First-principles data

We ran ωB97M-V/SMD//B3LYP-D4 on the first intermediate in the aqueous oxidation of the Si-B bond of SiH2(OH)-BH3⁻ (a cluster model of boron-doped silicon) by H2SO5 (3 further explicit waters, etchant at 1 mol/L, its parts already together, multistep oxidation; at this point: with the bond whole) and found that its Wiberg bond index of the Si–B bond to the leaving group is 0.37, its charge of the central Si in Knizia's intrinsic atomic orbital scheme is 1.24 e and its partial charge on the leaving boron from intrinsic atomic orbital analysis is -0.36 e.